{"compound": "SiC", "space_group": "P63mc", "system": "F_i at the 90° Si-core Shockley partial in the basal plane, 4H polytype, Burgers vector 1/3⟨1-100⟩, line along ⟨11-20⟩, glide plane (0001), core structure: glide set, with the double-period reconstruction, one defect per 12.3 Å of line", "method": "HSE06 on r2SCAN geometries", "remark": "not checked against measurements", "most stable charge state at the dislocation core with the Fermi level at mid-gap [e]": 1, "equilibrium charge state q in the bulk for E_F = E_VBM + E_g/2 [e]": -1, "charge transition level ε(+1/-1) at the dislocation core, relative to the bulk VBM [eV]": 2.07, "bulk defect level (+1/-1) above E_v [eV]": 0.96}